Calculated properties

We ran TASK on interstitial O near the interface of SiO2 on 4H-SiC(11-20) (1.4 Å into the 4H-SiC from interface 1, bonded to 2 Si at charge +2, bonded to 3 Si at charge -2) (remark: one site in one model; one charge is only metastable; includes a wider rearrangement of the stack; its rebonding leaves an atom further out short of a bond; the defect moves or rebonds away from this site; the same calculation in HSE06 missed its lab check) and found that its defect level (+2/+1) above E$_V$ of 4H-SiC is -0.40 eV.